DFT results

DFT (PBEsol) run on RhSbO4 (space group P2_1/c, no. 14), (010) surface plane, 9.2 Å thick film finished: E_vac − E_VBM = 6.25 eV
r2SCAN+D3(BJ) run on Bi2OS2 (space group Cmme, no. 67), tellurium substituting for sulfur (4-fold site), on 1 of 12 sublattice sites finished: lattice parameter a = 5.606 angstrom, lattice constant b = 5.622 angstrom, unit-cell parameter c = 14.18 angstrom, atomic volume change ΔΩ/Ω0 = 3.221 %
PBEsol+D3(BJ) run on Zn4SSe3 (space group P3m1), (11-20) surface, 7.9 Å film (remark: doubtful: it includes the strain energy of another functional's geometry) finished: E_surf = 0.67 J/m^2
r2SCAN+SOC run on Ba2CuN2 (space group I4/mmm, no. 139), potassium substituting for barium, on 1 of 10 sublattice sites finished: substitution energy = 2.16 eV
HSE06 hybrid DFT run on CrPO5 (space group P4/n, no. 85), ultrathin sheet, 1 ML (remark: doubtful: it includes the strain energy of another functional's geometry) finished: heat of formation = -1.96 eV per atom
r2SCAN+SOC run on Sc2AuAl3 (space group P6_3/mmc, no. 194), (10-10) surface plane, 4.6 Å thick film finished: work function = 3.64 eV
r2SCAN+rVV10 run on ilmenite nickel(II) titanate (space group R-3, no. 148), cadmium substituting for nickel, on 1 of 8 sublattice sites (remark: not the ground state) finished: M_tot per cell = 14 μB, maximum spin magnetic moment on a single atom = 1.674 μB
SevenNet-0 (machine-learned potential) run on HfTiGe2O8 (space group Pm, no. 6), fluorine substituting for oxygen (site 7 of 8), on 1 of 32 sublattice sites finished: substitution energy = -0.55 eV
HSE06 hybrid DFT run on BiGaO3 (space group Pnma) finished: lattice parameter a = 5.584 angstrom, lattice constant b = 7.721 angstrom, unit-cell parameter c = 5.389 angstrom, D_calc = 9.339 g/cc, average nearest-neighbor distance ⟨dNN⟩ = 2.057 angstrom, shortest interatomic contact = 1.993 angstrom
r2SCAN meta-GGA run on Mn3SnC (space group Pm-3m, no. 221), phosphorus substituting for carbon, on 1 of 8 sublattice sites finished: density of states within about 0.4 eV of the Fermi energy = 0.564 states/eV per atom, spin polarization P close to the Fermi level = -39.62 %, maximum spin magnetic moment on a single atom = 3.550 μB
G0W0+BSE run on Li3Al2GaO6 (space group C2/m, no. 12) finished: lowest direct exciton binding energy = 0.608 eV, excitation energy of the lowest-lying bright excitonic state = 7.352 eV, RI at 589 nm (incl. excitons) = 1.802
optPBE-vdW run on Hf2ZrTiN4 (space group R-3m, no. 166), (11-20) surface plane, 7.9 Å thick film finished: work function = 3.68 eV
r2SCAN meta-GGA run on stannite Cu2HgSiTe4 (space group I-42m), Mo substituting for Hg, 1 in 4 (remark: doubtful: the run may have ended in a false, metastable or unconverged electronic or spin state) finished: lattice parameter a = 6.139 angstrom, unit-cell parameter c = 11.80 angstrom, average distance from the impurity site to the 4 nearest atoms = 2.660 angstrom, atomic volume change ΔΩ/Ω0 = -0.814 %
B3LYP run on Ruddlesden-Popper Ba2ZrO4 (space group I4/mmm), Ge substituting for O (next to 1 Zr), 1 in 20 finished: theoretical largest energy gap near the Fermi level = 1.863 eV, theoretical ε(lowest unoccupied) − ε(highest occupied) = 0.000 eV, M_tot per cell = 2 μB, maximum spin magnetic moment on a single atom = 0.924 μB
HSE06 hybrid DFT run on TaAl6 (space group I4/mmm, no. 139), (101) surface plane, 8.4 Å thick film (remark: doubtful: it includes the strain energy of another functional's geometry) finished: E_surf = 1.50 J/m^2
DFT (PBEsol) run on stannite Cu2HgGeS4 (space group I-42m, no. 121), silicon substituting for mercury, on 1 of 4 sublattice sites (remark: doubtful: the moment doesn't fit the electron count, so bands are partly filled on this k-mesh) finished: M_tot per cell = 0.510 μB, maximum spin magnetic moment on a single atom = 0.042 μB